Simulation summary

Bi2TeS2 (R3m), (0001) surface / r2SCAN+rVV10 / surface energy: 0.18 J/m2